Q: What does r²SCAN give for an As dangling bond (backed by two Ga and one Al) with S in place of the As near the interface of Al2O3 on As-terminated GaAs(001) (depth 1.0 Å in GaAs from interface 2, between its lower As-terminated (001) face and Al₂O₃) (remark: one site in one model; shallow levels aren't counted)?
A: The stable charge across the gap of GaAs is 0.00 e.